DFT results

polar Pca2₁ phase of ZrO2 with 3.12 cat.% Mg and compensating vacancies on 1.56% of O sites, stress-free, one quasi-random Zr31MgO63 cell by r2SCAN+rVV10 → εr^S (static, mean) 24.9, static dielectric tensor component ε11 at fixed strain, with 1 along the long axis a 21.1, εb at fixed strain (static) 26.2, static k value along the polar c axis at fixed strain 27.5
CoIn3 (P42/mnm), r2SCAN structure by r2SCAN+SOC → ρ₀λ product along a (constant mean free path approximation) 45.6 ×10⁻¹⁶ Ω m², (ρ₀λ)_c, constant mean free path 37.0 ×10⁻¹⁶ Ω m², resistivity-mean free path product ρλ in the constant-λ approximation (from the orientationally averaged conductivity) 42.3 ×10⁻¹⁶ Ω m²
a-InGaZnO (In:Ga:Zn = 1:4:1), Ga atom (neighbours O at 1.81, 1.85, 1.87 and 1.90 Å; nearest metal Ga at 3.19 Å; 6.79 Å from the defect) at an O vacancy holding one H (charge 0; as H on metal; the missing O was bonded to 1 In, 2 Ga and 1 Zn; nearest metals Ga at 1.8 Å, Zn at 2.1 Å, In at 2.3 Å, Ga at 2.5 Å and Ga at 3.5 Å) by HSE06 on r2SCAN geometries (remark: not checked against measurements; a learned potential made the glass; it may ionize in a larger cell; this method's Ga and In couplings were 30 to 70% too small in two measured radicals; the isotropic part lacks core polarization; this form is never the stable one in HSE06) → ⁶⁹Ga isotropic hyperfine coupling constant 189 MHz, smallest-magnitude principal component of the ⁶⁹Ga HFC tensor 185 MHz, gallium-69 principal hyperfine parameter A of intermediate magnitude 185 MHz, largest-magnitude ⁶⁹Ga A-tensor principal component 197 MHz
α-quartz silica, Sb_{Si}, in its lowest form at each charge by DFT (r2SCAN) (remark: not checked against measurements) → (0/−1) CTL above the VBM 3.31 eV, pressure derivative of the (0/-1) level position above the valence-band maximum 87 meV/GPa, pressure coefficient of EC − ε(0/-1) 6 meV/GPa
HZO (Pc, no. 7), Ta_{Hf}, polar orthorhombic phase, Hf and Zr in alternate (001) planes, charge +1, atom: Zr with 7 O at 2.08 to 2.26 Å, 3.7 Å from the defect by DFT (r2SCAN) → ground-state partial charge on zirconium from Bader analysis 2.68 e, change in Zr Bader charge relative to the perfect crystal 0.01 e
vitreous Y2Si2O7, reaction Y-O + HF → Y-F + H-O of one molecule with one Y-O bond, at one 2.22 Å bond picked as typical, with the attacked Y bonded to 7 O, and the leaving O to 1 Si and 2 Y at angles of 100° and 131° to the bond by PBE0-D3(BJ) on r2SCAN+rVV10 geometries (remark: the same calculation in r2SCAN+rVV10 missed its lab check on reaction energies; a learned potential made the glass; other bonds change too; the search is unsure in glasses with a metal; the molecule falls apart with no barrier; the attacked bond doesn't fully break) → ΔrE relative to the infinitely separated molecule and glass, negative if exoergic -0.52 eV
Mo (Im-3m), free-standing 2.23 nm thick (110) film, 10 atomic layers, 300 K, current along [1-1-1] by RPBE on rescaled r2SCAN geometries (remark: not checked against measurements) → ballistic conductance per unit width 36.5 G₀/nm, Sharvin conductance per unit cross section GSh/A 1.26 ×10¹⁵ S/m², ballistic G/A as a fraction of the bulk value 1.03, conductivity relative to bulk at the same constant relaxation time 0.880
reaction HCl* → Cl* + H* on Si-terminated tetragonal MoSi2(112) precovered with 8.1 Cl per nm², 1.24 nm² cell by harmonic transition-state theory on optB88-vdW//rev-vdW-DF2 (remark: the same calculation in rev-vdW-DF2 missed its lab check on clean surfaces' barriers; the surface itself rearranges; the layer rearranges into a lower form than its reference; the layer has a lower arrangement that the search missed; counts from the reactant's rearranged layer; the top may be too high, as its layer is in a higher form than the reactant's; may include a further rebuilding of the surface) → log10 of the rate constant of the forward reaction in s⁻¹ at 200 °C 1.2, log10 of the rate constant of the forward reaction in s⁻¹ at 300 °C 3.0, log10 of the rate constant of the forward reaction in s⁻¹ at 400 °C 4.2
the gas-phase ligand exchange Pt(CH2CHCH2)2 + SiH2Cl2 → Pt(CH2CHCH2)Cl + SiH2ClCH2CHCH2 by r2SCAN-D4//ωB97X-D3(BJ) (remark: not checked against measurements) → H(TS) − ΣH(isolated starting reactants) at 298 K for step 1 of 2 on the singlet path 75.2 kJ/mol
H interstitial in amorphous In-Ga-O (In:Ga = 1:2), 180-atom sample no. 3 by DFT (r2SCAN) (remark: a learned potential made the glass; the activation energy is too high, to judge by measurements) → Em (long-range, from the deepest site), q = +1 1.11 eV
gas-phase dissociative ionization e⁻ + MgCl(OMe) → Mg(OMe)⁺ + Cl + 2 e⁻ by ωB97M-V//ωB97X-D3(BJ) (remark: not checked against measurements) → reaction threshold energy from thermochemistry at 0 K 12.14 eV
interstitial Ag in amorphous As2Se3, charge -1, Fermi level at mid-gap, mean over cells' lowest sites by HSE06 on r2SCAN geometries (remark: not checked against measurements; a learned potential made the glass; the guest binds to a flaw of the glass in some cells) → formation energy with μ_Ag set to the energy of an isolated Ag atom -2.48 eV